Computed values

| Formula | Space group | Theory | Bulk modulus K [GPa] |
|---|---|---|---|
| monoclinic KVSe2O8 | C2/m | SevenNet-l3i5 (machine-learned potential) | 28 |